DFT results

At the HSE06-D3(BJ)//r2SCAN+rVV10 with a ωB97M-V cluster correction level, the reaction SiH3Cl(g) → SiH3* + Cl* (dissociative adsorption) at two bonded surface atoms (bare Si and bare Si) on otherwise H-covered Si(110) (1.25 nm² cell) (remark: not checked against measurements) shows a ΔE_ads before reaction (negative if bound) of -0.50 eV and an energy of the product relative to the separated reactants of -2.44 eV.
According to rev-vdW-DF2//r2SCAN+rVV10, the reaction O-TaCl4* + H2O → O-TaCl3(OH)* + HCl (co-reactant's ligand exchange; following O-H* + TaCl5 → O-TaCl4* + HCl; the grafted Ta is bonded to one O and one OH of the surface) on hydroxylated α-cristobalite SiO₂(101) with 4.9 single silanols per nm² (1.63 nm² surface cell) (remark: not checked against measurements) has a ΔE_ads before reaction (negative if bound) of -1.13 eV, an E_rxn (separated products vs. separated reactants) of 0.01 eV, an E(separated products, best site found) − E(separated reactants) of -0.14 eV, an energy of reaction from isolated reactants to adsorbed products, before any product desorbs of -0.38 eV and a desorption energy of the gaseous product of 0.39 eV.